Relaxed structures from a DFT study of O on C's site at the perfect screw dislocation in SiC (F-43m)

They can include metastable forms and reference structures, such as a clean host or a free molecule. Learned potentials proposed many of the starting structures, and made any amorphous part.

The defect in the dipole's cell (C287OSi288, charge +1, net moment 1 μB), relaxed in r2SCAN:
576
Lattice="16.3671 -15.1168 1.5399 15.8743 15.1168 -1.5401 0 0 12.3218" pbc="T T T"
Si 23.153 7.869 -0.746
C 10.64 7.195 -0.571
C 21.361 7.272 -0.59
Si 10.642 5.307 -0.52
Si 12.423 7.83 -0.464
Si 19.551 10.426 -0.458
C 14.235 4.708 -0.382
C 19.582 4.757 -0.438
Si 16.009 5.357 -0.377
C 16 7.244 -0.409
Si 17.779 7.891 -0.438
C 12.419 9.717 -0.435
C 17.771 9.779 -0.396
Si 14.195 10.364 -0.363
Si 14.262 2.821 -0.273
C 14.174 12.251 -0.251
Si 15.938 12.91 -0.22
C 10.923 -0.393 0.049
Si 26.089 0.257 -0.002
Si 31.336 0.306 0.019
C 15.875 14.796 -0.026
Si 4.423 0.369 0.07
Si 23.09 0.448 0.158
C 19.777 -2.808 0.312
Si 10.877 -2.281 0.297
C 4.373 2.249 0.299
Si 27.695 2.78 0.333
Si 21.543 -2.162 0.387
C 25.892 2.095 0.427
C 9.128 -2.992 0.524
Si 6.147 2.868 0.505
Si 9.095 -4.819 0.603
C 6.143 4.756 0.583
C 23.405 -5.338 0.67
Si 24.065 5.345 0.695
C 24.066 7.228 0.739
C 7.285 -5.365 0.843
Si 7.937 5.338 0.816
C 7.943 7.229 0.771
Si 25.194 -4.753 0.916
C 22.263 4.779 0.917
Si 9.739 7.823 0.928
C 25.179 -2.823 0.994
Si 22.254 2.928 1.014
Si 20.462 7.909 0.987
C 20.46 9.798 1.036
Si 5.423 -2.136 1.146
C 8.271 -0.462 1.122
C 9.804 2.144 1.075
C 11.552 4.684 1.065
Si 13.331 5.326 1.132
Si 18.682 5.384 1.11
C 13.322 7.213 1.094
C 18.679 7.27 1.085
Si 15.101 7.86 1.131
Si 11.525 10.336 1.096
C 3.65 -2.799 1.203
Si 26.974 -2.265 1.228
C 20.496 2.245 1.214
Si 11.575 2.795 1.177
C 16.908 4.737 1.173
C 15.091 9.747 1.168
Si 16.867 10.397 1.17
C 15.164 2.194 1.305
Si 16.928 2.851 1.28
C 16.839 12.284 1.285
C 26.885 -0.384 1.513
C 18.759 -0.294 1.531
Si 9.947 0.266 1.462
Si 15.223 0.308 1.508
Si 20.491 0.358 1.458
C 13.473 -0.351 1.556
C 5.318 -0.256 1.578
Si 1.752 0.339 1.551
Si 28.681 0.28 1.571
Si 13.518 -2.236 1.747
C 15.406 -12.924 1.751
Si 17.176 -12.267 1.774
C 17.085 -2.834 1.767
Si 18.848 -2.178 1.785
C 28.603 2.16 1.818
Si 3.475 2.875 1.842
C 17.153 -10.38 1.88
Si 13.576 -9.797 1.918
Si 18.931 -9.734 1.942
Si 15.346 -7.259 1.92
C 15.337 -5.372 1.883
Si 17.111 -4.721 1.882
C 11.755 -2.889 1.852
C 11.787 -10.449 1.985
C 13.565 -7.909 1.956
C 18.926 -7.845 1.968
C 20.708 -5.315 2.018
Si 11.765 -4.774 1.959
Si 8.181 -2.25 2.011
Si 9.985 -7.287 2.123
Si 20.709 -7.208 2.066
C 9.986 -5.409 2.122
Si 22.499 -4.698 2.15
C 22.509 -2.788 2.054
Si 6.998 0.444 2.107
C 7.053 2.308 2.098
Si 24.971 2.818 2.128
C 24.98 4.699 2.167
Si 23.156 7.881 2.334
Si 6.378 -4.695 2.446
C 8.858 4.696 2.429
C 26.11 -5.412 2.468
C 6.386 -2.794 2.541
C 23.167 2.338 2.526
Si 8.859 2.803 2.495
Si 21.357 5.401 2.503
C 10.639 7.2 2.511
C 21.362 7.279 2.492
Si 24.302 -2.25 2.588
Si 23.094 0.477 2.559
C 19.581 4.761 2.641
Si 10.645 5.311 2.561
Si 12.423 7.832 2.618
Si 17.777 7.89 2.642
C 12.418 9.718 2.647
Si 19.549 10.421 2.622
C 27.884 -2.896 2.746
C 14.23 4.703 2.699
Si 16.006 5.355 2.704
C 15.998 7.242 2.672
C 17.769 9.776 2.684
Si 14.194 10.366 2.719
Si 2.73 -2.175 2.809
Si 29.65 -2.24 2.849
C 12.48 2.161 2.781
C 17.828 2.226 2.839
Si 14.253 2.815 2.809
Si 19.589 2.88 2.751
C 14.172 12.253 2.831
Si 15.937 12.911 2.863
C 29.606 -0.354 3.05
C 21.424 -0.254 3.033
Si 12.533 0.279 3.045
Si 17.867 0.341 3.037
C 10.731 -0.376 3.134
C 2.631 -0.292 3.058
C 16.125 -0.321 3.075
Si 31.356 0.307 3.089
Si 4.366 0.36 3.142
C 15.876 14.797 3.061
Si 26.074 0.273 3.165
C 18.075 -12.891 3.292
Si 14.507 -12.299 3.327
C 14.42 -2.866 3.303
Si 16.18 -2.207 3.271
C 14.477 -10.413 3.434
Si 16.256 -9.762 3.429
C 18.016 -5.338 3.449
Si 14.439 -4.751 3.415
C 19.77 -2.799 3.39
Si 10.835 -2.252 3.377
C 4.371 2.25 3.38
Si 27.703 2.8 3.424
C 19.827 -10.358 3.489
C 16.245 -7.874 3.461
Si 12.671 -7.285 3.514
Si 18.025 -7.228 3.491
C 12.667 -5.401 3.484
Si 19.795 -4.694 3.512
Si 21.539 -2.138 3.453
C 24.392 -0.455 3.482
C 25.929 2.148 3.528
Si 10.895 -9.805 3.573
Si 21.607 -9.728 3.629
C 10.891 -7.926 3.618
C 21.608 -7.846 3.638
C 9.046 -2.82 3.601
Si 6.136 2.922 3.595
C 23.407 -5.365 3.747
Si 9.066 -4.743 3.68
C 6.138 4.783 3.671
Si 23.4 -7.252 3.797
Si 24.055 5.35 3.78
C 24.063 7.233 3.818
C 7.28 -5.346 3.923
Si 7.941 5.342 3.898
C 7.944 7.229 3.853
Si 25.219 -4.825 3.986
C 22.255 4.778 4.012
Si 9.74 7.819 4.022
C 25.253 -2.991 4.056
Si 22.251 2.906 4.092
C 11.545 4.676 4.149
Si 20.458 7.909 4.07
C 20.453 9.792 4.118
Si 5.423 -2.157 4.225
C 9.785 2.118 4.178
Si 13.328 5.322 4.215
Si 18.68 5.385 4.192
C 13.32 7.211 4.176
C 18.677 7.269 4.165
Si 15.1 7.859 4.213
Si 11.522 10.332 4.183
C 3.649 -2.809 4.282
Si 27.005 -2.285 4.299
C 20.488 2.256 4.294
Si 11.565 2.781 4.266
C 16.907 4.736 4.253
C 15.091 9.747 4.25
Si 16.867 10.398 4.252
C 15.163 2.193 4.382
Si 16.926 2.851 4.359
C 16.84 12.286 4.366
Si 20.514 0.374 4.52
C 13.47 -0.354 4.604
C 27.048 -0.395 4.561
C 5.258 -0.29 4.636
C 18.764 -0.285 4.609
Si 1.756 0.34 4.643
Si 15.218 0.306 4.57
Si 28.746 0.277 4.64
Si 6.979 0.418 4.625
Si 9.901 0.241 4.721
C 15.412 -12.924 4.83
C 17.084 -2.831 4.85
Si 13.514 -2.239 4.816
Si 17.179 -12.267 4.853
C 11.751 -2.895 4.91
Si 18.846 -2.171 4.863
C 28.622 2.161 4.896
Si 3.475 2.875 4.926
C 17.154 -10.381 4.96
Si 13.58 -9.788 5.002
Si 18.931 -9.737 5.022
C 13.569 -7.903 5.039
C 18.923 -7.85 5.047
Si 15.347 -7.256 5.002
C 15.337 -5.369 4.966
Si 11.763 -4.777 5.027
Si 17.111 -4.719 4.963
C 11.8 -10.432 5.07
Si 20.705 -7.218 5.143
C 20.699 -5.33 5.093
C 22.488 -2.827 5.103
Si 9.984 -7.286 5.186
C 9.983 -5.409 5.172
Si 22.487 -4.719 5.216
C 24.381 -0.472 5.167
C 7.042 2.241 5.157
Si 24.96 2.806 5.184
C 24.969 4.696 5.247
Si 8.175 -2.3 5.268
Si 23.152 7.875 5.417
Si 6.367 -4.708 5.535
Si 24.296 -2.314 5.472
C 8.849 4.692 5.509
C 26.112 -5.424 5.568
C 6.367 -2.821 5.643
C 8.264 -0.47 5.609
C 23.154 2.266 5.58
Si 8.839 2.797 5.574
Si 10.642 5.306 5.646
Si 21.353 5.409 5.578
C 10.639 7.194 5.598
C 21.358 7.283 5.574
C 19.578 4.764 5.724
Si 12.422 7.83 5.701
Si 17.779 7.892 5.724
C 12.417 9.716 5.732
Si 19.552 10.426 5.704
C 27.884 -2.902 5.838
Si 19.586 2.882 5.828
C 14.236 4.708 5.781
Si 16.01 5.357 5.786
C 16.001 7.244 5.753
C 17.771 9.779 5.766
Si 14.193 10.364 5.801
Si 2.734 -2.17 5.891
Si 29.646 -2.241 5.937
C 12.499 2.164 5.864
C 17.824 2.227 5.921
Si 14.262 2.821 5.89
C 14.17 12.251 5.916
Si 15.935 12.91 5.946
C 29.612 -0.356 6.147
C 2.659 -0.286 6.147
C 21.355 -0.303 6.101
Si 26.032 0.24 6.051
Si 12.617 0.279 6.124
Si 17.856 0.341 6.11
Si 23.051 0.452 6.054
C 15.873 14.796 6.145
C 10.923 -0.392 6.211
C 16.107 -0.32 6.154
Si 31.354 0.307 6.181
Si 4.422 0.369 6.233
C 18.075 -12.891 6.374
Si 14.513 -12.295 6.408
C 14.41 -2.862 6.384
Si 16.174 -2.206 6.351
C 14.483 -10.411 6.515
Si 16.258 -9.761 6.51
C 16.247 -7.875 6.542
C 18.014 -5.342 6.529
Si 14.435 -4.748 6.496
C 19.764 -2.813 6.466
Si 10.878 -2.28 6.458
Si 21.532 -2.169 6.514
C 4.373 2.25 6.462
Si 27.688 2.781 6.49
C 19.828 -10.356 6.571
Si 12.667 -7.28 6.595
Si 18.024 -7.23 6.571
C 12.659 -5.394 6.565
Si 19.791 -4.702 6.589
C 25.901 2.115 6.581
Si 10.888 -9.801 6.652
Si 21.607 -9.721 6.719
C 10.881 -7.913 6.698
C 21.607 -7.84 6.722
C 9.129 -2.99 6.686
Si 6.147 2.869 6.667
C 6.143 4.757 6.745
C 23.401 -5.354 6.823
Si 9.096 -4.817 6.764
Si 23.401 -7.245 6.877
Si 24.061 5.351 6.858
C 7.942 7.234 6.934
C 24.065 7.234 6.902
C 7.285 -5.361 7.004
Si 7.937 5.341 6.978
Si 25.195 -4.769 7.05
C 25.192 -2.878 7.098
C 22.257 4.79 7.082
Si 9.734 7.834 7.095
C 9.805 2.145 7.237
Si 22.25 2.935 7.153
C 11.552 4.685 7.229
C 18.68 7.271 7.248
Si 20.463 7.909 7.153
C 20.461 9.798 7.2
Si 5.423 -2.136 7.308
C 8.271 -0.461 7.284
Si 11.575 2.796 7.34
C 16.909 4.737 7.336
Si 13.331 5.326 7.295
Si 18.683 5.385 7.274
C 13.322 7.214 7.258
Si 15.101 7.86 7.294
C 15.09 9.747 7.332
Si 11.516 10.344 7.257
Si 16.866 10.397 7.333
C 3.65 -2.799 7.366
Si 26.968 -2.26 7.364
C 20.491 2.25 7.369
Si 16.929 2.851 7.444
C 16.837 12.283 7.448
C 15.165 2.194 7.468
C 26.912 -0.381 7.603
Si 9.948 0.266 7.624
Si 20.465 0.361 7.594
C 13.474 -0.351 7.72
C 5.317 -0.256 7.741
C 18.741 -0.294 7.691
Si 1.75 0.34 7.717
Si 15.224 0.308 7.673
Si 28.678 0.277 7.698
C 15.414 -12.923 7.913
Si 17.179 -12.266 7.935
C 17.084 -2.834 7.929
Si 13.519 -2.236 7.91
Si 18.847 -2.177 7.941
C 17.155 -10.379 8.041
C 15.337 -5.371 8.044
Si 17.111 -4.721 8.043
C 11.756 -2.889 8.014
C 28.604 2.16 7.972
Si 3.475 2.876 8.004
C 11.792 -10.443 8.144
Si 13.576 -9.794 8.079
Si 18.931 -9.734 8.103
C 13.567 -7.907 8.117
C 18.925 -7.847 8.128
Si 15.347 -7.258 8.081
Si 11.765 -4.773 8.12
Si 20.706 -7.211 8.224
C 20.702 -5.322 8.174
C 22.495 -2.81 8.185
Si 8.182 -2.249 8.172
Si 9.985 -7.285 8.284
C 9.987 -5.407 8.284
Si 22.489 -4.706 8.295
Si 6.998 0.445 8.269
C 7.053 2.31 8.259
Si 24.979 2.807 8.253
C 24.979 4.694 8.323
Si 23.047 0.483 8.548
Si 23.157 7.878 8.497
C 26.099 -5.392 8.635
Si 6.378 -4.695 8.608
Si 24.291 -2.279 8.605
C 23.173 2.321 8.649
C 8.858 4.7 8.591
C 6.386 -2.794 8.703
Si 8.859 2.806 8.656
Si 10.644 5.317 8.724
Si 21.363 5.391 8.668
C 10.636 7.21 8.675
C 21.364 7.274 8.659
C 19.584 4.759 8.806
C 15.999 7.241 8.833
Si 12.421 7.836 8.779
Si 17.778 7.889 8.805
C 12.412 9.725 8.809
C 17.77 9.776 8.846
Si 19.549 10.42 8.784
C 27.865 -2.885 8.908
C 12.481 2.16 8.943
Si 19.597 2.877 8.912
C 14.232 4.703 8.861
Si 16.007 5.354 8.866
Si 14.191 10.368 8.88
Si 2.729 -2.175 8.972
Si 29.634 -2.238 9.012
C 24.429 -0.505 8.976
C 17.834 2.226 9.004
Si 14.255 2.815 8.971
C 14.163 12.256 8.993
Si 15.931 12.911 9.025
C 29.568 -0.352 9.216
C 2.629 -0.293 9.223
C 16.131 -0.321 9.242
C 21.428 -0.254 9.156
Si 12.534 0.279 9.208
Si 17.875 0.34 9.204
Si 26.044 0.263 9.235
C 15.862 14.797 9.224
C 10.732 -0.376 9.296
Si 31.335 0.307 9.255
Si 4.365 0.36 9.305
Si 16.184 -2.207 9.434
C 18.075 -12.89 9.455
Si 14.504 -12.299 9.485
C 14.422 -2.866 9.465
C 19.782 -2.795 9.549
Si 10.835 -2.252 9.539
C 4.371 2.252 9.542
C 14.478 -10.412 9.594
Si 16.256 -9.76 9.589
C 16.247 -7.873 9.622
C 12.668 -5.401 9.646
C 18.02 -5.335 9.61
Si 14.44 -4.751 9.576
Si 21.553 -2.126 9.583
Si 27.693 2.792 9.572
C 19.829 -10.355 9.651
Si 10.894 -9.807 9.729
Si 12.671 -7.285 9.675
Si 18.027 -7.225 9.651
Si 19.8 -4.689 9.669
C 25.915 2.132 9.672
Si 21.609 -9.724 9.79
C 10.89 -7.927 9.778
C 21.609 -7.839 9.799
Si 9.066 -4.743 9.841
C 9.047 -2.821 9.762
Si 6.136 2.925 9.757
C 6.139 4.787 9.832
C 23.403 -5.346 9.907
Si 24.061 5.335 9.936
Si 23.4 -7.241 9.957
C 7.943 7.24 10.015
C 24.064 7.223 9.979
C 7.281 -5.347 10.086
Si 25.202 -4.783 10.148
Si 7.941 5.348 10.059
C 25.211 -2.906 10.216
C 22.269 4.742 10.176
Si 9.735 7.837 10.182
Si 20.459 7.905 10.231
C 9.785 2.118 10.338
Si 22.273 2.854 10.252
C 11.546 4.676 10.308
C 13.321 7.212 10.335
C 18.678 7.267 10.327
C 20.454 9.79 10.28
Si 11.519 10.342 10.344
C 3.65 -2.81 10.444
Si 5.424 -2.158 10.386
Si 11.565 2.781 10.426
C 16.908 4.736 10.415
Si 13.328 5.322 10.375
Si 18.682 5.382 10.353
Si 15.1 7.859 10.372
C 15.091 9.747 10.409
Si 16.868 10.398 10.411
Si 26.981 -2.274 10.459
C 15.165 2.193 10.545
C 20.503 2.245 10.458
Si 16.929 2.85 10.521
C 16.84 12.286 10.524
C 26.93 -0.387 10.744
Si 15.221 0.306 10.734
Si 20.556 0.37 10.679
C 13.473 -0.354 10.767
C 5.259 -0.291 10.797
C 18.796 -0.285 10.776
Si 1.748 0.339 10.805
Si 28.692 0.276 10.803
Si 6.979 0.418 10.785
Si 9.901 0.241 10.882
C 15.406 -12.924 10.991
Si 17.176 -12.267 11.014
C 17.093 -2.829 11.012
Si 13.515 -2.24 10.977
Si 18.86 -2.169 11.025
C 17.155 -10.38 11.121
C 15.34 -5.368 11.127
Si 17.116 -4.718 11.125
C 11.752 -2.896 11.071
C 28.606 2.158 11.055
Si 3.474 2.876 11.087
C 11.796 -10.439 11.227
Si 13.578 -9.791 11.16
Si 18.932 -9.733 11.183
C 13.569 -7.905 11.2
C 18.928 -7.843 11.209
Si 15.348 -7.256 11.163
Si 11.763 -4.778 11.188
Si 9.984 -7.291 11.346
Si 20.712 -7.208 11.304
C 9.983 -5.412 11.333
C 20.712 -5.31 11.256
C 22.517 -2.768 11.283
C 7.042 2.241 11.317
Si 24.972 2.785 11.331
Si 22.502 -4.697 11.382
Si 8.175 -2.301 11.429
C 24.972 4.677 11.407
C 26.099 -5.389 11.731
Si 6.368 -4.71 11.696
Si 24.305 -2.305 11.687
Si 8.839 2.797 11.734
C 8.849 4.692 11.668
Si 21.358 5.394 11.734
C 6.367 -2.822 11.804
C 8.263 -0.471 11.769
C 23.191 2.185 11.758
C 27.868 -2.889 12.002
Si 2.734 -2.17 12.049
O 24.454 -0.51 11.95
C 12.499 2.163 12.023
Si 19.594 2.874 11.989
Si 29.637 -2.24 12.099
C 17.83 2.225 12.082
C 29.573 -0.354 12.311
C 2.659 -0.286 12.305
C 16.117 -0.319 12.315
C 21.425 -0.299 12.279
Si 12.617 0.278 12.284
Si 17.872 0.34 12.271
C 18.072 -12.891 12.535
C 14.413 -2.861 12.544
Si 16.178 -2.205 12.511
Si 14.506 -12.299 12.567
C 14.479 -10.414 12.675
C 19.828 -10.354 12.732
Si 16.257 -9.762 12.67
C 16.247 -7.875 12.703
Si 18.026 -7.227 12.732
C 12.659 -5.396 12.726
C 18.02 -5.339 12.691
Si 14.435 -4.749 12.656
Si 10.888 -9.808 12.81
Si 12.666 -7.283 12.755
Si 19.798 -4.697 12.755
Si 21.607 -9.718 12.88
C 10.881 -7.919 12.859
C 21.61 -7.833 12.883
Si 23.403 -7.238 13.041
